{"formula": "Ge3C2", "sg": "Imm2", "case": "(110) surface, 8.1 Å film", "xc": "HSE06", "calculated band gap [eV]": 0.48}
{"formula": "In5As2Sb3", "sg": "R-3m", "xc": "HISS", "calculated band gap [eV]": 0.00, "measured": "InAs0.4Sb0.6 (alloy, F-43m): optical gap 0.1 eV (298 K, approximate composition of gap minimum; may be raised by Moss-Burstein shift, optical absorption)"}
{"formula": "CsK2I3", "sg": "I4/mmm, no. 139", "xc": "HSEsol", "calculated band gap [eV]": 4.78}
{"formula": "HfBi2", "sg": "P4/nmm", "xc": "r²SCAN+SOC", "calculated band gap [eV]": 0.00}
{"formula": "Pt7Ni2", "case": "(11-20)-cut slab, parent-cubic {211} orientation, thickness of about 7 Å, with replacement of the outermost platinum by iridium", "xc": "HSE06", "calculated band gap [eV]": 0.00}
{"formula": "Ir2Rh3Pt2", "sg": "P-1, no. 2", "xc": "r²SCAN", "calculated band gap [eV]": 0.00}
{"formula": "Ba6Sr2Pd", "sg": "Fm-3m, no. 225", "case": "(111) slab, film 21.6 angstroms in thickness", "xc": "HSE06", "calculated band gap [eV]": 0.00}
{"formula": "ScFeC2", "sg": "P4/nmm, no. 129", "case": "(100) slab, film 5.0 angstroms in thickness", "xc": "r²SCAN", "calculated band gap [eV]": 0.00}